Simulation summary

Crystal & Symmetry & System & Method & Remark & Result \\
\hline
TiAlN₂ (titanium aluminum nitride) & #141 & lithium at the titanium position, alloy with an ordered atomic arrangement & PBEsol on r2SCAN geometries & not checked against measurements & solution energy of Li relative to bulk Li and bulk Ti 1.24 eV \\
amorphous hydrogenated silicon carbide (a-SiC:H) containing 42 at.% hydrogen (Si₄₀C₄₄H₆₀ model) & - & one NO molecule, at the minimum-energy site of one simulation cell, centre 2.18 Å from the closest atom of the guest-free glass, closest contact O···H = 1.96 Å & PBE0-D3(BJ) on r2SCAN+rVV10 geometries & not checked against measurements; the glass is a bond-switching model; the search can miss sites where the gas takes an electron or reacts & solution energy (relative to the free gas, negative if bound) 0.12 eV \\
titanium diboride (TiB₂) & #191 & nickel at the boron position & optB86b-vdW on r2SCAN geometries & not checked against measurements; may not be converged with the cell's size & solution energy of Ni relative to bulk Ni and bulk B 3.01 eV \\
an extra Cu atom in amorphous SiBCN with 8% H & - & charge +2, Fermi level at mid-gap, mean over cells' lowest sites & DFT (r2SCAN) & not checked against measurements; the glass is a bond-switching model; the guest binds to a flaw of the glass in some cells; an electronic state is unsure; the glass settled further in some cells & E_sol (ref. bulk Cu) 1.68 eV; dissolution energy with respect to a free Cu atom -2.22 eV \\
Ag & Fm-3m & F trapped at a vacancy, F next to 12 Ag, including the vacancy's formation, F taken from F2 gas & RPBE on rescaled r2SCAN geometries & not checked against measurements; it has a very soft mode at the vacancy, so its vibrations are rough & solution energy with zero-point vibrational energy (ZPVE) evaluated at the r2SCAN level -1.37 eV \\
titanium disilicide (TiSi₂) & #70 & hafnium at the silicon position, Δμi ≤ 0 and vacancy E_f ≥ 0 as the only bounds on the rich limits, no limits from other compounds & PBEsol on r2SCAN geometries & not checked against measurements & defect formation energy of dissolved Hf, Ti-rich chemical potentials, bulk Hf reference 0.57 eV; defect formation energy of dissolved Hf, Si-rich chemical potentials, bulk Hf reference 1.57 eV \\
copper dialuminide (CuAl₂) & #140 & palladium at the aluminum position & DFT (r2SCAN) & not checked against measurements & solution energy of Pd relative to bulk Pd and bulk Al -0.62 eV \\
Cu atom inserted into amorphous Na₂Si₂O₅ & - & q = +1, midgap Fermi level, mean over the most stable site in each supercell & DD-PBE0 on r2SCAN geometries & not checked against measurements; a learned potential made the glass & dissolution energy with respect to a free Cu atom -2.83 eV \\
PtAl2 & Fm-3m & interstitial C, most stable site, C next to 1 Pt and 4 Al, host Pt displaced off the lattice sites, C taken from diamond & DFT (r2SCAN) & not checked against measurements; a lower, broken-up form of the interstitial isn't counted & solution energy without ZPE correction 2.73 eV \\
ruthenium aluminide (RuAl) & #221 & silver at the ruthenium position & PBEsol on r2SCAN geometries & not checked against measurements & solution energy of Ag relative to bulk Ag and bulk Ru 0.45 eV \\
Sb atom inserted into amorphous Si₃N₄ & - & q = -1, midgap Fermi level, mean over the most stable site in each supercell & DD-PBE0 on r2SCAN geometries & not checked against measurements; a learned potential made the glass; the guest binds to a flaw of the glass in some cells & dissolution energy with respect to a free Sb atom 1.33 eV \\
silicon (amorphous, hydrogenated, 10 at.% H, cell formula H₁₂Si₁₀₈) & - & one NO molecule, at the minimum-energy site of one simulation cell, centre 2.33 Å from the closest atom of the guest-free glass, closest contact N···H = 2.24 Å & r2SCAN on r2SCAN+rVV10 geometries & not checked against measurements; a learned potential made the glass; the search can miss sites where the gas takes an electron or reacts; for the intact gas, which may also react with the glass & solution energy (relative to the free gas, negative if bound) 0.03 eV \\